Calculated properties

V2MoIr (Fm-3m), vanadium-site tungsten, substitution level 1/16
functional: r2SCAN+SOC
ΔE_sub: 1.2 eV